First-principles data

HSE06-D3(BJ)//r2SCAN+rVV10 gives the reaction O-H* + ZrCp(NMe2)3 → O-Zr(C5H5)(NMe2)2* + HNMe2 (ZrCp(NMe2)3 = (cyclopentadienyl)tris(dimethylamido)zirconium) on amorphous HfO2 with 6.7 OH per nm² (1.19 nm² cell) (remark: not checked against measurements; one patch of a glass that a learned potential made) a reaction energy to the adsorbed products, relative to the separated reactants of -1.62 eV, a reaction energy from the separated reactants to the separated products of -1.24 eV, a net reaction energy with reactants and products at infinite separation and the surface annealed of -1.37 eV and an energy of desorption of the volatile product of 0.38 eV. r2SCAN+rVV10//rev-vdW-DF2 predicts that the surface reaction NH3(ads) + Cl(ads) → NH2(ads) + HCl(ads) on Co/Si-terminated CoSi2(110) (remark: not checked against measurements) has a surface reaction energy ΔE, each adsorbate in its own cell of 0.87 eV. r2SCAN+rVV10//rev-vdW-DF2 gives SiFN(CH3)2* → SiN(CH3)2* + F* on the Si-terminated (10-11) surface of hexagonal MoSi2 (remark: not checked against measurements) a surface reaction energy ΔE, each adsorbate in its own cell of 0.15 eV. rev-vdW-DF2 predicts that the reaction CHCHCHO* + O* → CCHCHO* + OH* on Cu(111) (remark: not checked against measurements) has a surface reaction energy ΔE, each adsorbate in its own cell of -0.21 eV. r2SCAN+rVV10//rev-vdW-DF2 predicts that the reaction SiCl3CH3* → SiCl2CH3* + Cl* on Si-terminated IrSi(011) (axes b < a < c) (remark: not checked against measurements) has a surface reaction energy ΔE, each adsorbate in its own cell of -1.83 eV. r2SCAN+rVV10//rev-vdW-DF2 predicts that the reaction CHCO* → CH* + CO* on Pt(111) (remark: not checked against measurements) has a surface reaction energy ΔE, each adsorbate in its own cell of -1.16 eV. rev-vdW-DF2//r2SCAN+rVV10 gives the reaction Zr(NMe2)4 → C8H23N4Zr* + H* (by C-H scission; Zr(NMe2)4 = tetrakis(dimethylamido)zirconium) at a full inhibitor layer of acetylacetone (enol) (bound by Hacac → C5H7O2* + ½ H2; 2.7 per nm²) on pristine W(110) (1.48 nm² surface unit cell) (remark: not checked against measurements; a product has no bond to the surface, and might desorb) a reaction energy to the adsorbed products, relative to the separated reactants of 0.49 eV. r2SCAN+rVV10 gives the reaction O-H* + Mo(MeCp)(CO)2(NO) → O-Mo(CO)2(NO)* + MeCpH (Mo(MeCp)(CO)2(NO) = dicarbonyl(methylcyclopentadienyl)(nitrosyl)molybdenum) on O-terminated TiN(111) with 1 ML O on the sites of the next N layer and H on 1/3 of the O atoms (0.93 nm² surface unit cell) (remark: not checked against measurements; the gaseous product is hardly bound there) a reaction energy to the adsorbed products, relative to the separated reactants of -0.13 eV. r2SCAN on r2SCAN+rVV10 geometries gives the reaction Si-CH3 + NH3 → Si-NH2 + CH4 of one molecule with one Si-CH3 bond in amorphous hydrogenated silicon carbide (a-SiC:H) containing 42 at.% hydrogen (Si40C44H60 model) (at a representative 1.89 Å Si–C bond, with the attacked Si coordinated by 4 C, and the leaving C by 3 H and 1 Si at 111°, 111° and 112° to that bond) (remark: the same calculation in r2SCAN+rVV10 missed its lab check on reaction energies; the glass is a bond-switching model) a reaction energy ΔE (from the isolated molecule and bare glass, byproduct released as gas, negative if favorable) of -0.79 eV. ωB97M-V//r2SCAN+rVV10 gives the reaction N-H* + N-Si(SiCl3)Cl2* → (N)2Si(SiCl3)Cl* + HCl (later ligand exchange; following N-H* + Si2Cl6 → N-Si(SiCl3)Cl2* + HCl; the grafted Si is bonded to one NH of the surface; SiCl3 = trichlorosilyl) on β-Si3N4(0001) terminated with 6.0 NH2 and 6.0 NH groups per nm² (surface cell area 1.50 nm²) (remark: not checked against measurements) a reaction energy to separated products at the most favorable site found of 0.71 eV. rev-vdW-DF2 predicts that the reaction AlH2I* → AlH2* + I* on Al/Ir-terminated IrAl(110) (remark: this method puts whole depositions too far uphill; a bond is so stretched that an adsorbate may be little more than its pieces) has a surface reaction energy ΔE, each adsorbate in its own cell of 0.00 eV. rev-vdW-DF2//r2SCAN+rVV10 predicts that the reaction MoO2Cl2 → MoO2Cl* + Cl* at a full inhibitor layer of acetylacetone (enol) (bound by Hacac → C5H7O2* + H*; 2.6 per nm²) on bare TiSi2(001) in the C54 phase (1.57 nm² surface unit cell) (remark: not checked against measurements; other bonds change too; the inhibitors move aside, over an unknown barrier; the slab has a lower form) has a reaction energy to the adsorbed products, relative to the separated reactants of -1.59 eV. rev-vdW-DF2 predicts that the reaction Ti(CH3)2Cp2* → Ti(CH3)Cp2* + CH3* on Al-terminated Al3Ti(110) (remark: this method puts whole depositions too far uphill) has a surface reaction energy ΔE, each adsorbate in its own cell of -0.39 eV. r2SCAN+rVV10//rev-vdW-DF2 predicts that Mo(NH2)Cl3*-to-Mo(HCl)(NH)Cl2* conversion on Mo/N-terminated beta-Mo2N(001) (remark: this method puts whole depositions too far uphill; may include the slab's own magnetism) has a surface reaction energy ΔE, each adsorbate in its own cell of 2.60 eV. RPBE//rev-vdW-DF2 predicts that the reaction CH2C(N)NH* → CH2C(N)N* + H* on Ni/Si-terminated NiSi(111) (remark: not checked against measurements) has a surface reaction energy ΔE, each adsorbate in its own cell of 0.27 eV. optB88-vdW//r2SCAN+rVV10 gives the reaction AlMe3 → C3H8Al* + H* (by C-H scission; AlMe3 = trimethylaluminium) at a full inhibitor layer of butanethiol (bound by BuSH → C4H9S* + ½ H2; 5.7 per nm²) on pristine Ru(0001) (1.57 nm² surface unit cell) (remark: not checked against measurements; other bonds change too; the inhibitors move aside, over an unknown barrier) a reaction energy to the adsorbed products, relative to the separated reactants of 0.47 eV. RPBE//rev-vdW-DF2 predicts that CH3NCH2CHN(CH2)CH3(a) → CH3N(CH2)CHCHNCH3(a) + H(a) on CoSi(100)-Co/Si (remark: not checked against measurements) has a surface reaction energy ΔE, each adsorbate in its own cell of -0.07 eV. r2SCAN+rVV10 predicts that the reaction O-[C3H9Si]* + HfCp2Cl2 → O-Hf(C5H5)2Cl* + [C3H9Si]Cl (HfCp2Cl2 = dichlorobis(cyclopentadienyl)hafnium) at a full inhibitor layer of (dimethylamino)trimethylsilane (bound by SiMe3(NMe2) + H* → SiC3H9* + C2H7N; 2.8 per nm²), less one molecule per cell, on a-SiO2 slab with 4.1 surface OH per nm² (1.45 nm² surface unit cell) (remark: not checked against measurements; one patch of a glass that a learned potential made; the slab has a lower form) has a reaction energy to the adsorbed products, relative to the separated reactants of 0.93 eV and a reaction energy from the separated reactants to the separated products of -0.16 eV. r2SCAN+rVV10 predicts that the reaction OH* + EtSH → SEt* + H2O (surface group's replacement) on hydroxylated bixbyite Y2O3(111) with 3.1×10¹⁴ cm⁻² bridging OH groups (surface cell area 1.94 nm²) (remark: not checked against measurements; the product isn't quite the equation's) has a reaction energy from separated reactants to separated products of -0.25 eV, an E_rxn with the gaseous product still adsorbed, relative to the separated reactants of -0.86 eV and an energy required to desorb the gaseous product of 0.61 eV. RPBE//rev-vdW-DF2 predicts that Al(CH3)Cl2* ⟶ Al(CH3)Cl* + Cl* at the Al-terminated (110) facet of γ-phase TiAl (remark: this method puts whole depositions too far uphill) has a surface reaction energy ΔE, each adsorbate in its own cell of 0.15 eV. optB88-vdW//rev-vdW-DF2 gives CH2NH2(a) → CH2(a) + NH2(a), CoAl(110), Al/Co termination (remark: not checked against measurements) a surface reaction energy ΔE, each adsorbate in its own cell of -0.29 eV. r2SCAN+rVV10//rev-vdW-DF2 predicts that splitting of chemisorbed SiH3Br into adsorbed SiH3 and a bromine adatom on Si-terminated TaSi2(10-12) (remark: not checked against measurements) has a surface reaction energy ΔE, each adsorbate in its own cell of -1.44 eV. optB88-vdW//rev-vdW-DF2 predicts that the dissociation of adsorbed O2 into 2 adsorbed O atoms on Ir(111) at an EtCp coverage of 1.9 nm⁻² (1.61 nm² surface supercell) (remark: not checked against measurements) has a surface reaction energy ΔE, each adsorbate in its own cell of -2.32 eV. rev-vdW-DF2 on r2SCAN+rVV10 geometries gives the reaction Si-H + NH3 → Si-NH2 + H2 of one molecule with one Si-H bond in a-SiCN:H with 21 at.% H (modeled as Si46N32C26H28) (site-averaged over 3 representative bonds) (remark: the same calculation in r2SCAN+rVV10 missed its lab check on reaction energies; the glass is a bond-switching model; this glass's gap and easiest reactions may be those of defects) a reaction energy ΔE (from the isolated molecule and bare glass, byproduct released as gas, negative if favorable) of 0.04 eV. rev-vdW-DF2 predicts that the reaction NH2NH* → NHNH* + H* on Rh(211) (remark: not checked against measurements) has a surface reaction energy ΔE, each adsorbate in its own cell of -0.28 eV. r2SCAN+rVV10//rev-vdW-DF2 predicts that the reaction CH3CH* → CH2CH* + H* on Si-terminated NiSi2(111) (remark: not checked against measurements) has a surface reaction energy ΔE, each adsorbate in its own cell of -0.16 eV. HSE06-D3(BJ)//r2SCAN+rVV10 predicts that the reaction HfCpCl3 → Hf(C5H5)Cl2* + Cl* (with one of the surface's OH pulled off it and onto the Hf in the product's settled form; HfCpCl3 = trichloro(cyclopentadienyl)hafnium) on a-Al2O3 slab with 7.2 surface OH per nm² (1.11 nm² surface unit cell) (remark: not checked against measurements; one patch of a glass that a learned potential made; other bonds change too; the slab has a lower form) has an E(adsorbed products) − E(separated reactants), with the surface annealed of -1.62 eV. optB88-vdW//rev-vdW-DF2 predicts that SiH(a) → H(a) + Si(a) on the Mo(110) surface predosed with bromine to a coverage of 6.2 atoms/nm² (1.12 nm² surface supercell) (remark: not checked against measurements) has a surface reaction energy ΔE, each adsorbate in its own cell of -0.07 eV. r2SCAN+rVV10//rev-vdW-DF2 predicts that the reaction WF6* + SiI3* → WF5* + SiFI3* on Si-terminated tetragonal WSi2(112) (remark: this method puts whole depositions too far uphill) has a surface reaction energy ΔE, each adsorbate in its own cell of 0.36 eV. r2SCAN+rVV10 predicts that the reaction Si-O + H2 → Si-H + H-O of one molecule with one Si-O bond in amorphous SiOCN with 11% H (modelled as Si40O40N18C10H14) (at one 1.68 Å bond picked for a low transition state, with the attacked Si bonded to 2 O, 1 N and 1 C, and the leaving O to 2 Si at an angle of 153° to the bond) (remark: this method missed its lab check on reaction energies; the glass is a bond-switching model) has a reaction energy relative to the gas-phase molecule and the pristine glass (negative = exothermic) of 0.45 eV. RPBE//rev-vdW-DF2 gives the reaction AlCpI* → Al(Cp)* + I* on Al-terminated θ-CuAl2(001) (remark: this method puts whole depositions too far uphill) a surface reaction energy ΔE, each adsorbate in its own cell of 0.01 eV. optB88-vdW//rev-vdW-DF2 gives the reaction of adsorbed Ta(NH2)I5 with adsorbed H to form adsorbed Ta(NH2)I4 and HI on the N-terminated (10-11) surface of ε-TaN (remark: this method puts whole depositions too far uphill) a surface reaction energy ΔE, each adsorbate in its own cell of -1.10 eV.